crystal & space group & theory & result & measured \\
\hline
Al$_3$Ga$_2$Sr$_2$ & C2/m, monoclinic & r2SCAN & L* 78; CIELAB a* (+ red, − green) 0.00; CIE 1976 b* coordinate -2; CIELAB chroma C* 2 & - \\
CMo$_2$ & R$\bar{3}$m, rhombohedral & r2SCAN & calculated energy gap 0.00 eV & CMo2 (phase not stated): band gap = 0 eV (a metal, no gap) \\